Calculated properties

Formula, Case, Method, Remark, Result
"fluorinated monoclinic HfO2(-111), with 18.3 F per nm²", "C atom (bonded to 2 H, C and S) of intact adsorbed BuSH, coverage 0.76 per nm²", r2SCAN+rVV10, "the surface is metastable, as it has a lower form; a bond of the surface opens", bond length C-H 1.09 Å; bond length C-C 1.52 Å; bond length C-S 1.83 Å; height above the adsorbate-free surface's top heavy atom 1.3 Å
low quartz (O2Si), "hafnium–hafnium defect pair (Hf_Si–Hf_Si), lowest-energy configuration for each charge state", DFT (r2SCAN), the supercell may bias an open shell's anisotropy; depends on the cell's size; not checked against measurements, "lowest principal value of the elastic dipole (positive if it expands the crystal) (charge +1, Fermi level at the valence band top) -2.8 eV; middle principal value of the elastic dipole (positive if it expands the crystal) (charge +1, Fermi level at the valence band top) 2.7 eV; highest principal value of the elastic dipole (positive if it expands the crystal) (charge +1, Fermi level at the valence band top) 13.3 eV"